Simulation summary

PBEsol gives the (001) surface of FePdSb4 (space group P21/c) (9.6 Å film) an electron work function of 4.34 eV.
BEEF-vdW predicts that the tetragonal Ir5InGa4 (101) surface (space group P4/mmm) (11.8 Å film) has an electron work function of 4.50 eV.
PBEsol predicts that a (100) film of Fe3Pt (about 7 Å thick, with Mn for the outermost Fe) has an electron work function of 4.21 eV.
HSE06 predicts that a (110) film of ScNi (about 9 Å thick, with Pd for the outermost Ni) has an electron work function of 3.67 eV.